First-principles data

[HSE06 on r²SCAN geometries] low-density a-InGaZnO4 (ρ = 5.24 g/cm³), O atom (bonded to 2 Ga and 1 Zn; 2.85 Å from the defect) at an O vacancy holding two H (charge 0; as two H on metals; the missing O was bonded to 2 In and 2 Zn; nearest metals In at 1.9 Å, In at 2.2 Å, Zn at 2.3 Å, Zn at 2.3 Å and Ga at 3.4 Å) (remark: such values missed their lab check; a learned potential made the glass): C_Q(¹⁷O) = 4.62 MHz